- AlGa4Ni6Si [I4/mmm, tetragonal]: MACE-MPA-0 (machine-learned potential) shear modulus (VRH average) 36.82 GPa, VRH Young's modulus 102.5 GPa, elastic stiffness c11 244.3 GPa, elastic stiffness c12 86.46 GPa, elastic stiffness c13 151.5 GPa, elastic stiffness c33 160.2 GPa
- Au2CaGaMg [I-4m2, tetragonal]: MACE-MPA-0 (machine-learned potential) shear modulus (VRH average) 11.84 GPa, VRH Young's modulus 33.23 GPa, elastic stiffness c11 59.01 GPa, elastic stiffness c12 55.62 GPa, elastic stiffness c13 49.98 GPa, elastic stiffness c33 96.69 GPa
- CTiZr3 [Pm-3m, cubic]: SevenNet-l3i5 (machine-learned potential) shear modulus (VRH average) 43.79 GPa, VRH Young's modulus 118.8 GPa, elastic stiffness c11 245.6 GPa, elastic stiffness c12 84.02 GPa, elastic stiffness c44 28.33 GPa, Voigt-Reuss-Hill Poisson ratio ν_VRH 0.356
- ordered In0.2Ga0.4Al0.4Sb [Cm, monoclinic]: PET-OMat-S (machine-learned potential) shear modulus (VRH average) 24.83 GPa, VRH Young's modulus 62.57 GPa, Voigt-Reuss-Hill Poisson ratio ν_VRH 0.260, Vickers hardness (empirical model) 3.749 GPa, polycrystalline longitudinal elastic wave velocity vl 3.969 km s⁻¹, speed of sound (shear waves, polycrystal) 2.260 km s⁻¹
- Cl6MgRbSb [P312, trigonal]: DFT-PBEsol shear modulus (VRH average) 5.83 GPa, VRH Young's modulus 15.55 GPa, elastic stiffness c11 30.85 GPa, elastic stiffness c12 18.23 GPa, elastic stiffness c13 10.75 GPa
- FNa3O4Se [P-43m, cubic]: DFT-PBEsol shear modulus (VRH average) 12.16 GPa, VRH Young's modulus 33.41 GPa, elastic stiffness c11 55.72 GPa, elastic stiffness c12 38.25 GPa, elastic stiffness c44 15.18 GPa
- AlCuIrNb [F-43m, cubic]: PET-OMat-S (machine-learned potential) shear modulus (VRH average) 34.64 GPa, VRH Young's modulus 98.03 GPa, elastic stiffness c11 204.8 GPa, elastic stiffness c12 185.8 GPa, elastic stiffness c44 75.75 GPa, Voigt-Reuss-Hill Poisson ratio ν_VRH 0.415
- AlCuMo3Nb3 [R3, rhombohedral]: MACE-MPA-0 (machine-learned potential) shear modulus (VRH average) 85.60 GPa, VRH Young's modulus 222.4 GPa, elastic stiffness c11 296.3 GPa, elastic stiffness c12 123.1 GPa, elastic stiffness c13 140.5 GPa, elastic stiffness c33 260.5 GPa
- ordered Cd0.25Zn0.75S0.75Te0.25 [P3m1, trigonal]: DFT-PBEsol shear modulus (VRH average) 22.34 GPa, VRH Young's modulus 59.87 GPa, elastic stiffness c11 92.41 GPa, elastic stiffness c12 46.60 GPa, elastic stiffness c13 40.07 GPa, elastic stiffness c33 127.3 GPa
- HfNa2O6Se [R-3, rhombohedral]: MACE-MPA-0 (machine-learned potential) shear modulus (VRH average) 60.80 GPa, VRH Young's modulus 159.4 GPa, elastic stiffness c11 257.4 GPa, elastic stiffness c12 94.46 GPa, elastic stiffness c13 85.20 GPa, elastic stiffness c33 223.7 GPa
- AgAuHfZn [F-43m, cubic]: PET-OMat-S (machine-learned potential) shear modulus (VRH average) 23.29 GPa, VRH Young's modulus 65.75 GPa, elastic stiffness c11 132.9 GPa, elastic stiffness c12 119.9 GPa, elastic stiffness c44 50.65 GPa, Voigt-Reuss-Hill Poisson ratio ν_VRH 0.412
- CdMgSe7Zn5 [Cm, monoclinic]: MACE-MPA-0 (machine-learned potential) shear modulus (VRH average) 22.00 GPa, VRH Young's modulus 57.80 GPa, Voigt-Reuss-Hill Poisson ratio ν_VRH 0.314, polycrystalline longitudinal elastic wave velocity vl 4.104 km s⁻¹, speed of sound (shear waves, polycrystal) 2.137 km s⁻¹, θD from the mean sound velocity 243.4 K
- AsPt5Zr [P4/mmm, tetragonal]: PET-OMat-S (machine-learned potential) shear modulus (VRH average) 53.94 GPa, VRH Young's modulus 147.2 GPa, elastic stiffness c11 250.2 GPa, elastic stiffness c12 150.9 GPa, elastic stiffness c13 149.1 GPa, elastic stiffness c33 227.5 GPa
- LiCdBi [F-43m]: DFT (LDA) shear modulus (VRH average) 18.61 GPa, VRH Young's modulus 48.55 GPa, elastic stiffness c11 58.98 GPa, elastic stiffness c12 32.55 GPa, elastic stiffness c44 23.41 GPa, Voigt-Reuss-Hill Poisson ratio ν_VRH 0.304
- CoSiSr [P4/nmm, tetragonal]: MACE-MPA-0 (machine-learned potential) shear modulus (VRH average) 24.68 GPa, VRH Young's modulus 62.07 GPa, elastic stiffness c11 113.2 GPa, elastic stiffness c12 18.99 GPa, elastic stiffness c13 29.62 GPa, elastic stiffness c33 40.87 GPa
- S2Se2TiW [P-6m2, hexagonal]: GFN1-xTB (tight binding) shear modulus (VRH average) 19.81 GPa, VRH Young's modulus 52.80 GPa, elastic stiffness c11 130.3 GPa, elastic stiffness c12 39.23 GPa, elastic stiffness c13 21.68 GPa, elastic stiffness c33 72.44 GPa